Computed values

Ti$_{5}$O$_{2}$ (C2/m) by DFT (r2SCAN) => compression modulus 178 GPa
BaCuSiTe3 (Pc) by r²SCAN+rVV10 => compression modulus 27 GPa
Sc$_{3}$Pt$_{2}$In$_{3}$ (Cmcm) by DFT (r2SCAN) => compression modulus 93 GPa
Pm$_{2}$S$_{3}$ (R-3c) by DFT (r2SCAN) => compression modulus 69 GPa
LiTi$_{3}$N$_{4}$ (Cmmm) by DFT (r2SCAN) => compression modulus 243 GPa
K$_{2}$Mo$_{2}$O$_{7}$ (P-1) by DFT (r2SCAN) => compression modulus 33 GPa
Y$_{6}$Ir$_{2}$O (C2/m) by DFT (r2SCAN) => compression modulus 65 GPa
Dy$_{2}$BC (C2/m) by DFT (r2SCAN) => compression modulus 64 GPa